DFT results

r2SCAN + T-matrix and Boltzmann transport gives Er on Si's site in 3C-SiC in F-43m (neutral, 1 unpaired electron, 1e20 defects/cm³) (remark: this method missed its lab check; leaves out scattering by the defect's spin or reorientation; may not be converged in the phonon mesh) a lattice thermal conductivity at 200 K of 186 W/(m K), a lattice thermal conductivity at 400 K of 135 W/(m K) and a lattice thermal conductivity at 600 K of 104 W/(m K).